compound, symmetry, case, method, surface energy [J m⁻²]
SnHf₃, I4/mmm, (112) slab, r²SCAN, 1.57
VCuAgO₄, Pnma, (100) slab, r²SCAN, 0.61
Er₃B₅O₁₂, Pmna, (101) slab, r²SCAN, 1.46
AlFeHf, Amm2, (111) slab, r²SCAN, 2.22
Zr₄BaS₈, R-3m, (01-15) slab, r²SCAN, 0.44
Pd₄Pr₃Ge₄, Immm, (114) slab, r²SCAN, 1.07
CaAl2O4, P63, (0001) surface, r²SCAN, 1.49
GaSc₂P, Cmcm, (101) slab, r2SCAN+rVV10, 1.20
Bi₂O₂Te, I4/mmm, (001) slab, r2SCAN+rVV10, 0.65
Al₅As₃S₃, Pmm2, (100) slab, r²SCAN, 0.71
Pd₆HfLa, P4/mmm, (112) slab, r²SCAN, 1.50
CaScO₄B, Pnma, (110) slab, r²SCAN, 0.89